DFT results

## Mo(N(CH3)2)2 adsorbed on Mo(321)
rev-vdW-DF2 results
shortest Mo-Mo bond length at the adsorbate/surface interface: 2.52 Å
d_min(N–Mo), adsorbate N to surface Mo: 2.17 Å
longest Mo–N bond in the adsorbed species: 2.17 Å
longest C–N bond in the adsorbed species: 1.48 Å

## Mo((CH3)3CN)2(HN(CH3)2)(N(CH3)2)(NH2) adsorbed on Mo/N-terminated β-Mo2N(001)
rev-vdW-DF2 results
remark: some starts fell apart, so it may be short-lived
shortest Mo-Mo bond length at the adsorbate/surface interface: 2.79 Å
d_min(N–Mo), adsorbate N to surface Mo: 2.04 Å
d_max(C-C) within the adsorbate: 1.56 Å
longest Mo–N bond in the adsorbed species: 2.57 Å
longest C–N bond in the adsorbed species: 1.49 Å